DFT results

Compound & Symmetry & Case & Functional & Remark & Result \\
\hline
α-NaVO3 & C2/c & - & PBE & - & orientationally averaged effective hole mass (harmonic average) 6.055 m_e \\
CdZn5S4Se2 & P3m1 & - & MS2 & - & orientationally averaged effective hole mass (harmonic average) 0.396 m_e \\
B3N2P & Cm & - & GFN1-xTB (tight binding) & doubtful & orientationally averaged effective hole mass (harmonic average) 0.671 m_e \\
K₃MoI₆ & Fm3̄m & - & r²SCAN & - & orientationally averaged effective hole mass (harmonic average) 2.209 m_e; highest spin moment of any atom 2.341 μB \\
HfZr2TiO8 & I-42m & +3% uniaxial strain along [100], other dimensions held & PBEsol & - & orientationally averaged effective hole mass (harmonic average) 1.656 m_e; E_strain 11.42 meV/atom; uniaxial stress σ (positive in tension) 11.45 GPa \\
InAl4P2As3 & R3m & -1% uniaxial strain along [0001] & PBE+D3(BJ) & - & orientationally averaged effective hole mass (harmonic average) 0.285 m_e \\
ZnSn₂GeO₄ & Cm & - & GLLB-SC & doubtful & orientationally averaged effective hole mass (harmonic average) 1.306 m_e \\
NaLi₂F₃ & I4/mmm & +2% axial strain in the [001] direction & rSCAN & - & orientationally averaged effective hole mass (harmonic average) 2.436 m_e \\
Cs₂NaAuCl₆ & I4/mmm & at a pressure of 6 GPa & PBE+D3 & - & orientationally averaged effective hole mass (harmonic average) 3.508 m_e \\
ZnSnO3 & R3c & -1.2% biaxial strain in the (0001) plane & PBE & - & orientationally averaged effective hole mass (harmonic average) 1.999 m_e; E_strain 3.681 meV/atom; avg. in-plane stress (+ = tension) -3.980 GPa \\
CsCdBr₃ & Pm3̄m & at the lattice parameters of CsPbBr₃ & PBEsol+D3 & doubtful: the gap is so narrow that the bands may be inverted & orientationally averaged effective hole mass (harmonic average) 1.404 m_e \\
SbI₃ & P6₃ & - & r²SCAN+D3(BJ) & - & orientationally averaged effective hole mass (harmonic average) 4.309 m_e \\
Ca₂ZrTiO₆ & Fm3̄m & - & PBE & doubtful & orientationally averaged effective hole mass (harmonic average) 1.257 m_e \\
ScAlO₃ & R3̄c & at a pressure of 5 GPa & PBEsol & - & orientationally averaged effective hole mass (harmonic average) 0.910 m_e \\
NaLaZr₂O₆ & Cmmm & - & r²SCAN & doubtful & orientationally averaged effective hole mass (harmonic average) 1.551 m_e \\
Ga₃Al₃P₄As₂ & Pmm2 & - & PBEsol & - & orientationally averaged effective hole mass (harmonic average) 0.241 m_e \\
InAl₃Sb₂As₂ & Amm2 & - & PBE+D4 & - & orientationally averaged effective hole mass (harmonic average) 0.119 m_e; isotropic shear modulus μ (Hill approximation) 30.95 GPa; isotropic Young's modulus in the Voigt–Reuss–Hill (VRH) scheme 78.85 GPa; Poisson's ratio ν_H in the Hill approximation 0.274; empirically estimated Vickers hardness 4.673 GPa \\
NiAs-type BaO & P63/mmc & -2.4% uniaxial strain along [1-100] & PBEsol & doubtful & orientationally averaged effective hole mass (harmonic average) 0.910 m_e \\
NaO₃Cl & P2₁/m & - & PBEsol & doubtful & orientationally averaged effective hole mass (harmonic average) 2.884 m_e \\
In₄AlGaSe₃S₃ & Cm & - & LDA & - & orientationally averaged effective hole mass (harmonic average) 0.406 m_e \\
In₅AlN₆ & R3 & - & r²SCAN & - & orientationally averaged effective hole mass (harmonic average) 0.263 m_e \\
Cd3MnTe4 & Pmm2 & +4.5% biaxial strain in the (001) plane & r²SCAN & - & orientationally averaged effective hole mass (harmonic average) 0.298 m_e; highest spin moment of any atom 4.428 μB; E_strain 15.40 meV/atom; avg. in-plane stress (+ = tension) 1.557 GPa \\
Ga₂PBr & R3m & - & rev-vdW-DF2 & - & orientationally averaged effective hole mass (harmonic average) 0.609 m_e \\
Pb₂ZrTiO₆ & R3m & -1% axial strain in the [0001] direction & AM05 & - & orientationally averaged effective hole mass (harmonic average) 0.599 m_e \\